First-principles data

rhombohedral Bi2Se3 in R-3m, Ir on Bi's site
functional: DD-RSH-CAM
remark: this method missed its lab check
only stable charge: 0.00 e